Computed values

Compound & System & Method & Shortest H–Ru bond length between adsorbate and surface [Å] \\
\hline
adsorbed H atom on H-precovered Ru(0001), precoverage 7.9 × 10¹⁴ cm⁻² & cell cross-section 1.02 nm^2 & rev-vdW-DF2 & 1.90 \\